[DFT (PBEsol)] SrAg4Au [P-6m2], (0001) surface: surface energy = 0.94 J/m2
[DFT (r2SCAN)] CoRhSe3 [Pna21]: net moment = 0.00 μB/atom
[r2SCAN+U] Ba4SrFeOs2O12 [P4]: net moment = 0.20 μB/atom
[r2SCAN+U] Nb6V3O11 [C2/m]: energy of formation = -2.44 eV/atom
[DFT (r2SCAN)] MoZnAl2 [I4/mmm]: density = 6.11 g/cm³, energy above competing phases = -20 meV/atom, cohesive energy = 3.87 eV/atom, states at Fermi level = 0.07 per eV per atom
[r2SCAN+rVV10] titanyl nitrate [P21/m]: net moment = 0.00 μB/atom
[DFT (r2SCAN)] BeB2O4 [Pna21]: lattice thermal conductivity in its best direction at 300 K by the Boltzmann equation in r2SCAN = 135.88 W/(m K)
[DFT (r2SCAN)] Hf2C [R-3m]: density = 12.51 g/cm³, energy above competing phases = 37 meV/atom, cohesive energy = 7.57 eV/atom, states at Fermi level = 0.65 per eV per atom
[DFT (r2SCAN)] DyScHfRu3 [P4mm]: phonon-limited resistivity at 300 K = 5.7 μΩ cm
[DFT (r2SCAN)] Cs2GaP [I-4]: largest atomic moment = 0.06 μB, magnetisation = 0.03 T, size of the spin polarisation at Fermi level = 62 %
[DFT (r2SCAN)] Li3MgB6C6 [P-31m]: bulk modulus = 150 GPa
[Boltzmann equation in PET-MAD, on a structure that the potential relaxed and DFT didn't] RbYSiO4 [P212121], temperature: 300: share of the lattice thermal conductivity that is tunnelling between modes at 300 K by the Boltzmann equation in a learned potential = 28.00 %, share of the heat-carrying phonons' scattering that is by four-phonon collisions at 300 K by the Boltzmann equation in a learned potential = 7.0 %, free path beyond which half of the heat is carried at 300 K by the Boltzmann equation in a learned potential = 5.1 nm, lattice thermal conductivity along a at 300 K by the Boltzmann equation in a learned potential = 1.81 W/(m K), lattice thermal conductivity along b at 300 K by the Boltzmann equation in a learned potential = 1.63 W/(m K), lattice thermal conductivity along c at 300 K by the Boltzmann equation in a learned potential = 1.26 W/(m K)
[DFT (r2SCAN)] LaZrN2 [Fd-3m]: volume = 14.7 Å³/atom
[isotropic Eliashberg theory in r2SCAN] Nd2MgO3 [Immm], spin-orbit: if heavy: superconducting temperature by isotropic Eliashberg theory in r2SCAN, with any correction for spin-orbit coupling = 0.0 K
[r2SCAN+rVV10] Mg2InSbTe2 [Pmn21], (130) surface: surface energy = 0.60 J/m2
[DFT (r2SCAN)] MgSi2B6 [R3m]: net moment = 0.00 μB/atom